We ran ωB97M-V//r2SCAN+rVV10 with a CCSD(T) cluster correction on the etch step (*N)SiF3 + NH3(g) → *NH + SiF3(NH2)(g) (NH3 breaking the last Si-N back bond; once the site has reacted with 2 HF) on β-Si<sub>3</sub>N<sub>4</sub>(0001) passivated by 6.0 NH<sub>2</sub> and 6.0 NH per nm² (periodic surface cell, 1.50 nm² in area) (remark: r2SCAN+rVV10 missed its lab check on barriers; a higher saddle may lie on the way; the by-product is still bonded; the saddle covers only a later part of the step; the saddle covers only part of the step) and found that its reverse activation energy from the adsorbed products is 0.65 eV.

We ran r2SCAN+rVV10 on the etch step *InCl2 + Cl2(g) → *InCl2-Cl + Cl (on 1 As and 1 In) (Cl2 splitting its Cl-Cl bond; once the site has reacted with 2 Cl2) on bare In<sub>0.5</sub>Ga<sub>0.5</sub>As(110) surface (periodic surface cell, 1.46 nm² in area) (remark: not checked against measurements; a barrierless path may exist; a lower path may exist; a surface atom is also pulled from its site; the alloy is an ordered stand-in; the reacting atom has left the lattice; the saddle may be that of another motion) and found that its transition-state energy relative to the final state, E<sub>TS</sub> − E<sub>FS</sub> is 1.50 eV.

When the etch step (*Si)3SiF + CF3(g) → (*Si)2SiF(CF3) + *Si• (CF3• breaking the Si-Si back bond) on Si(111) covered by 1 ML F (one per top Si atom) (periodic surface cell, 1.15 nm² in area) is calculated with r2SCAN+rVV10 (remark: this method missed its lab check on barriers; its electronic state is in doubt; semilocal DFT tends to lower or remove radicals' barriers), the reverse barrier height referenced to an intermediate is 0.83 eV.

We ran LC-ωPBE on a Ga DB backed by three N atoms near the Al<sub>0.25</sub>Ga<sub>0.75</sub>N(0001)/Al<sub>2</sub>O<sub>3</sub> interface (0.9 Å into the Al0.25Ga0.75N from interface 1, the Ga face, (0001), of Al0.25Ga0.75N against Al2O3, total charge 0, reaction: Ga• + H2O → Ga-OH + H) (remark: one path at one site in one model; the released atom ends up bonded, not free; not checked against measurements) and found that its back-reaction barrier, E<sub>b</sub>,rev is 0.56 eV.

We ran RPBE//r2SCAN+rVV10 on the etch step (*O)3Si(CH3) + O(g) → (*O)3Si(CH2•) + OH(g) (O• taking H) on hydroxylated (101) surface of α-cristobalite SiO<sub>2</sub> with 4.9 single silanol groups nm⁻² (periodic surface cell, 1.63 nm² in area) (remark: r2SCAN+rVV10 missed its lab check on barriers; its electronic state is in doubt; semilocal DFT tends to lower or remove radicals' barriers) and found that its reverse activation energy from the adsorbed products is 0.35 eV and its overall energy barrier, desorption included (largest energy rise from any state to any later state) is 0.23 eV.

When the ligand transfer F* + AlCl(CH3)2 → CH3* + AlFCl(CH3), which hands CH3 to the added Al atom (originally bonded to 5 F; already with 2 CH3 in place of as many F) on defective α-AlF<sub>3</sub>(01-12) surface with one AlF<sub>3</sub> added as an ad-unit (periodic surface cell, 1.92 nm² in area) is calculated with ωB97M-V//r2SCAN+rVV10 (remark: r2SCAN+rVV10 missed its lab check on barriers; a higher saddle may lie on the way; other bonds change too), the reverse activation energy from the adsorbed products is 1.29 eV and the overall energy barrier, desorption included (largest energy rise from any state to any later state) is 2.37 eV.

We ran HSE06 hybrid DFT on a regular Si-O bond near the interface of HfO2/SiO2 on Si0.75Ge0.25(001) strained to Si (0.5 Å into the amorphous SiO2 from interface 1, the upper (001) face of Si0.75Ge0.25 against SiO2, total charge 0, reaction: Si-O + H2O → Si-OH + H-O) (remark: one path at one site in one model; may include a change elsewhere in the stack; the end differs between HSE06 and r2SCAN; not checked against measurements) and found that its back-reaction barrier, E<sub>b</sub>,rev is 1.00 eV and its total-energy change from initial to final state is 1.71 eV.

We ran HSE06-D3(BJ)//r2SCAN+rVV10 on the etch step *AlF3 + HF(g) → *AlF3-F + H (on 1 O) (HF splitting its H-F bond) on fluorinated α-Al2O3(1-102), with 8.2 terminal F and 8.2 bridging F per nm² (simulation box with 1.22 nm² in-plane area) (remark: not checked against measurements; a higher saddle may lie on the way; a lower path may exist; a surface atom is also pulled from its site; other bonds change too; the product isn't quite the equation's; the saddle covers only a later part of the step; the saddle covers only part of the step; the surface is metastable, as it has a lower form) and found that its back-reaction barrier is 2.63 eV.

When a Si dangling bond (backed by three Si, a model of the Pb1 centre) near the interface of Si<sub>4</sub>O<sub>5</sub>N<sub>2</sub>/Si(001) (1.0 Å into the Si from interface 2, total charge 0, reaction: Si-H + H2O → Si-OH + H2) is calculated with HSE06 hybrid DFT (remark: one path at one site in one model; the bonds that change differ from those named; the products have a lower arrangement; not checked against measurements), the back-reaction barrier, E<sub>b</sub>,rev is 1.22 eV and the total-energy change from initial to final state is 0.74 eV.

We ran r2SCAN+rVV10 on the reaction GeH3* + H* → GeH2* + H2(g) (elimination from an adsorbed fragment; the group's H leaves with the other site's H) at the two atoms of one dimer (Ge-GeH3 and Ge-H) on Ge(001)-(2×1):H surface, apart from the reacting sites (slab model with a 2.56 nm² lateral cell) (remark: not checked against measurements; a lower path may exist; may be too high, as the path was followed without spin; the path's product lies well above the lowest) and found that its reverse activation energy from the adsorbed products is 0.40 eV.

We ran HISS on an N vacancy near the interface of Si<sub>3</sub>N<sub>4</sub> on polar GaN surfaces (6.0 Å into the GaN from interface 2, the N face, (000-1), of GaN against Si3N4, total charge +1, reaction: the N vacancy + H2 → 2 H on its cations) (remark: one path at one site in one model; the H2 is bound to the site; not checked against measurements) and found that its back-reaction barrier, E<sub>b</sub>,rev is 2.08 eV.

We ran r2SCAN+rVV10 on the etch step *AlCl + HCl(g) → *AlCl-Cl + H (on 1 N) (HCl splitting its H-Cl bond; once the site has reacted with 1 HCl) on bare (10-10) surface of AlN (simulation box with 0.93 nm² in-plane area) (remark: not checked against measurements; a barrierless path may exist; a higher saddle may lie on the way; other bonds change too; the product isn't quite the equation's; the saddle covers only a later part of the step; the saddle covers only part of the step) and found that its back-reaction barrier is 0.05 eV.

We ran HISS on non-defect O atom near the interface of a-In<sub>3</sub>GaZn<sub>2</sub>O<sub>8</sub> with an a-HfO<sub>2</sub> overlayer (2.1 Å into the amorphous HfO2 from interface 2, total charge +1, reaction: O-H → H on another O, sought towards the channel's middle) (remark: one path at one site in one model; not checked against measurements) and found that its back-reaction barrier, E<sub>b</sub>,rev is 0.55 eV.

We ran LC-ωPBE on a Ga DB (As_2O back-bonded) near Al<sub>2</sub>O<sub>3</sub>/GaAs(001) with Ga termination (0.5 Å into the GaAs from interface 2, the lower cation-terminated (001) face of GaAs against Al2O3, total charge 0, reaction: Ga• + H2O → Ga-OH + H) (remark: one path at one site in one model; the released atom ends up bonded, not free; the products have a lower arrangement; not checked against measurements) and found that its back-reaction barrier, E<sub>b</sub>,rev is 0.88 eV.

When regular Ge–Ge bond near the Ge(001)/GeO<sub>2</sub> interface (1.1 Å into the Ge from interface 1, total charge +1, reaction: Ge-H-Ge → Ge-Ge + H on a nearby anion) is calculated with r2SCAN meta-GGA (remark: one path at one site in one model; more than one step, with one saddle converged; the products have a lower arrangement; not checked against measurements), the back-reaction barrier, E<sub>b</sub>,rev is 1.36 eV.

We ran HSE06 hybrid DFT on oxygen vacancy (V_O) close to the interface between amorphous HfO<sub>2</sub> and amorphous InGaZnO<sub>4</sub> (0.5 Å into the amorphous InGaZnO4 from interface 2, total charge +1, reaction: H in the O vacancy → the vacancy + H on a nearby anion) (remark: one path at one site in one model; the products have a lower arrangement; not checked against measurements) and found that its back-reaction barrier, E<sub>b</sub>,rev is 0.53 eV and its total-energy change from initial to final state is 0.97 eV.